Compound & System & Theory & Remark & Result \\
\hline
freestanding (001)-oriented monoclinic Hf₀.₅Zr₀.₅O₂ (P21/c) thin film with a thickness of 6 cation layers & hafnium planes alternating with zirconium planes, each surface having 1 oxygen atom(s) per 27 Å² cell replaced with 2 chlorine atoms apiece & r2SCAN+rVV10 & not checked against measurements & mean bond length of Cl bound to 1 cation (at the face with the lower vacuum level) 2.39 Å; mean Bader charge of Cl bound to 1 cation (at the face with the lower vacuum level) -0.64 e; mean bond length of Cl bound to 2 cations (at the face with the lower vacuum level) 2.62 Å; mean Bader charge of Cl bound to 2 cations (at the face with the lower vacuum level) -0.67 e; mean bond length of O bound to 3 cations (at the face with the lower vacuum level) 2.10 Å; mean Bader charge of O bound to 3 cations (at the face with the lower vacuum level) -1.28 e \\
freestanding (110)-oriented monoclinic HfO₂ (P21/c) thin film with a thickness of 8 cation layers & HCl uptake: 3 per 38 Å² per face & r2SCAN+rVV10 & not checked against measurements; some molecules are loosely bound and turn easily; sensitive to the arrangement of H & mean bond length of Cl bound to 1 cation (at the face with the higher vacuum level) 2.49 Å; mean Bader charge of Cl bound to 1 cation (at the face with the higher vacuum level) -0.66 e; mean bond length of Cl bound to 2 cations (at the face with the higher vacuum level) 2.56 Å; mean Bader charge of Cl bound to 2 cations (at the face with the higher vacuum level) -0.67 e; mean bond length of O bound to 3 cations (at the face with the higher vacuum level) 2.07 Å; mean Bader charge of O bound to 3 cations (at the face with the higher vacuum level) -1.28 e \\
substrate-free ZrO₂ film 6 cation layers thick, cut parallel to the (110) plane of the tetragonal P42/nmc crystal & indexed with a = 3.6 Å, b = 3.6 Å, c = 5.2 Å, coverage of 2 HCl per 26 Å² on each surface & r2SCAN+rVV10 & not checked against measurements; it may have no barrier to the lower form; only metastable & mean bond length of Cl bound to 1 cation (at the surface) 2.47 Å; mean Bader charge of Cl bound to 1 cation (at the surface) -0.65 e; mean bond length of O bound to 4 cations (at the surface) 2.22 Å; mean Bader charge of O bound to 4 cations (at the surface) -1.34 e; mean bond length of OH bound to 2 cations (at the surface) 2.13 Å; mean Bader charge of OH bound to 2 cations (at the surface) -0.67 e \\
anatase TiO₂ (101) (bulk I41/amd, free-standing slab, 4 cation layers) & (2×1) surface cell of 39 Å², 2 HCl adsorbed per side & r2SCAN+rVV10 & not checked against measurements & mean bond length of Cl bound to 1 cation (at the surface) 2.27 Å; mean Bader charge of Cl bound to 1 cation (at the surface) -0.57 e; mean bond length of O bound to 3 cations (at the surface) 1.95 Å; mean Bader charge of O bound to 3 cations (at the surface) -1.17 e; mean bond length of OH bound to 2 cations (at the surface) 1.99 Å; mean Bader charge of OH bound to 2 cations (at the surface) -0.59 e \\